{"compound": "RuH(PF2)2(a) → Ru(PF2)2(a) + H(a) on the Ru(0001) facet", "method": "harmonic transition-state theory on rev-vdW-DF2", "remark": "this method missed its lab check on barriers; no saddle, as the path falls straight to the products", "log10 kf(200 °C) in s⁻¹": 13.0, "log10 kf(300 °C) in s⁻¹": 13.0, "log10 kf(400 °C) in s⁻¹": 13.0, "log10(k_rev/s⁻¹) at 300 °C, per site at unit coverages": 11.7}
{"compound": "the reaction HCOOH* → HCO* + OH* on Mo(110) precovered with 7.1 F per nm²", "system": "1.12 nm² cell", "method": "harmonic transition-state theory on rev-vdW-DF2", "remark": "this method missed its lab check on clean surfaces' barriers; the layer rearranges into a higher form than its reference, and a lower one may exist; the barrier may be too high, as the path starts above the reactants' lowest state", "log10 kf(200 °C) in s⁻¹": 8.6, "log10 kf(300 °C) in s⁻¹": 9.5, "log10 kf(400 °C) in s⁻¹": 10.1, "log10(k_rev/s⁻¹) at 300 °C, per site at unit coverages": -1.4}